Simulation summary

At the DFT-r2SCAN level, Ra2SrUO6 in P21/c shows a magnetic moment per atom of 0.00 Bohr magnetons per atom.

At the PBEsol+DMFT at 600 K, paramagnetic level, manganese(III) oxide hydroxide in Cm (double counting: following, kelvin: 600) shows an energy gap from paramagnetic DMFT of 2.1 eV, a max. long-lived local moment m_z (DMFT, PM phase) of 3.9 μ_B and a largest instantaneous local magnetic moment along one axis from DMFT of 3.99 μ_B.

According to HSEsol, RbLiSe in P4/nmm has a theoretical smallest direct band-gap energy E_g,dir of 3.39 eV, a mass density of 3.70 g/cm3 and an energy relative to competing phases of -42 meV per atom.

According to DFT-r2SCAN, Rh3TlPbTe2 in R-3m has a ΔH_f of -0.20 eV/atom.

According to DFT-r2SCAN, rubidium niobate in Pbcm has a ΔH_f of -2.62 eV/atom.

According to r2SCAN+U+rVV10, Cs6Fe2Cl5F7 in P4/mmm has a maximum local moment m_max of 4.01 μ_B and a volume magnetization μ_0M of 0.00 T.

According to DFT-r2SCAN, Mg4TlSb3 in P4/mmm has a volume per atom of 29.8 Å^3/atom.

According to r2SCAN+D4, Ti2SbTe2 in P-3m1 has a mass density of 6.08 g/cm3, an energy relative to competing phases of 81 meV per atom and a total density of states (TDOS) at E_F of 0.58 per eV per atom.

According to DFT-PBEsol, K2SnBr6 in Pc has a volume per atom of 36.4 Å^3/atom.

At the r2SCAN+rVV10 level, AlCr2SeCl7 in Cm shows a magnetic moment per atom of 0.00 Bohr magnetons per atom.

According to DFT-r2SCAN, CaFeVO5 in P-1 has a magnetic moment per atom of 0.00 Bohr magnetons per atom.

At the DFT-r2SCAN level, URhC2 in P4/nmm shows a volume per atom of 12.6 Å^3/atom.

At the G₀W₀@r2SCAN level, lithium aluminum disulfide in Pna21 (start: r²SCAN) shows a smallest vertical quasi-particle gap at the G₀W₀ level with an r²SCAN reference of 6.35 eV and a r2SCAN-based G0W0 direct–fundamental gap difference of 0.05 eV.

According to r2SCAN+rVV10, NiMn2VO6 in R3 has a ΔH_f of -2.10 eV/atom.

According to DFT-PBE, Cr5Pt4Ge in P4/m has a magnetic moment per atom of 0.00 Bohr magnetons per atom.

According to optB86b-vdW, Pa2Ti in P-3m1 has a volume per atom of 22.3 Å^3/atom.

At the DFT-r2SCAN level, LiFe2Ni6Ge4 in P6/mmm shows a ΔH_f of -0.18 eV/atom.

At the DFT-r2SCAN level, Y3CoNi8 in R-3m shows a volume per atom of 14.2 Å^3/atom.

According to r2SCAN+U, Cs2MgNiO4 in I-4 has a volume per atom of 18.5 Å^3/atom.

According to r2SCAN+U+rVV10, CuFeCl6 in P-1 (remark: the magnetic order is undecided) has a magnetic moment per atom of 0.38 Bohr magnetons per atom.

According to DFT-r2SCAN, MgNiSi2 in Cmcm has a volume per atom of 13.8 Å^3/atom.

According to DFT-PBE, RbGd2MnO5 in P4/mbm has a maximum local moment m_max of 6.78 μ_B, a volume magnetization μ_0M of 0.91 T and an energy of the lowest non-ferromagnetic order relative to the ferromagnetic state of -21 meV per magnetic atom.

At the DFT-r2SCAN level, Mn4Fe2BeSi2 in Amm2 shows a maximum local moment m_max of 3.20 μ_B, a volume magnetization μ_0M of 1.85 T, an absolute DOS spin polarization at E_F of 21 % and an energy of the lowest non-ferromagnetic order relative to the ferromagnetic state of 43.8 meV per magnetic atom.

At the DFT-r2SCAN level, LaMg3As3 in R3m shows a ΔH_f of -1.06 eV/atom.